{"compound": "amorphous InGaZnO4 of low density (5.53 g/cm³)", "system": "Ga atom (bonded to 4 O; 3.23 Å from the defect) at interstitial H (charge -1; as a hydroxyl; nearest metals In at 2.5 Å, Ga at 2.5 Å, Ga at 2.6 Å, Zn at 2.6 Å and In at 3.1 Å)", "method": "LAK on r2SCAN geometries", "remark": "such values missed their lab check; a learned potential made the glass; metals trap two of the electrons, and in HSE06 such forms are almost never as stable as charge +1; includes a lasting rearrangement of the glass", "C_Q(⁷¹Ga) [MHz]": 10.1}